According to HSE06 hybrid DFT, Ba6SbAsCl2Br4 (space group I4/mmm) has a calculated E_g of 1.6 eV. According to HSE06 hybrid DFT, the (100) facet of PdPb₂ (space group I4/mcm) (6.9 Å slab) has a calculated E_g of 0.0 eV. Experiment gives bulk PdPb2 (C16, I4/mcm) a band gap of 0 eV (a metal, no gap).